{"compound": "SiH₃ on the CH₃O-modified NbSi₂(10-12) slab (silicon termination, initial CH₃O surface density 7.8 per nm²)", "system": "slab area 1.53 × 10⁻¹⁴ cm² per cell", "method": "rev-vdW-DF2", "remark": "the surface itself rearranges; the layer rearranges into a higher form than its reference, and a lower one may exist", "minimum adsorbate–surface Si–Nb distance [angstrom]": 2.60, "shortest bond from adsorbate Si to surface Si [angstrom]": 2.65, "minimum adsorbate–surface H–Nb distance [angstrom]": 1.90, "r_max(Si–H), adsorbate-internal bonds [angstrom]": 1.68}